DFT results

- TeSe2 (space group C2), -1% uniaxial strain along [010]: PET-OMat-S+D3(BJ) (machine-learned potential) (remark: doubtful: it relaxed to a cell whose proportions differ from the given one's by over 8%) lowest Γ-point phonon frequency excluding acoustic modes (imaginary reported as negative) 76.96 cm^-1
- Ni2CuAl3 intermetallic (space group Cmmm), at 5 GPa: HISS electronic density of states near the Fermi level (within about 0.2 eV) 0.189 states/eV per atom